Calculated properties

- an adatom of K on free-standing monolayer 1T-HfSe2: HSE06 most stable charge with Fermi level in mid gap 1 e, highest stable charge 1 e, lowest stable charge 0.00 e
- InAlP₂ [P-4m2], K substituting for Al (K_Al), Δμi = 0 for all elements, relative to the elemental phases: HSE06 (remark: not checked against measurements) most stable charge with Fermi level in mid gap -2 e, formation energy with Fermi level at valence band top (charge +1) 4.08 eV, formation energy with Fermi level at valence band top (charge -1) 5.01 eV, formation energy with Fermi level at valence band top (charge -2) 6.09 eV
- N adatom on a freestanding 1T-phase SnSe₂ monolayer: r²SCAN+rVV10 (remark: a further charge may be stable) most stable charge with Fermi level in mid gap 0.00 e
- substitutional Mo at the W site in a freestanding 2H-WS₂ monolayer under a tensile biaxial strain of 2%: rev-vdW-DF2 most stable charge with Fermi level in mid gap 0.00 e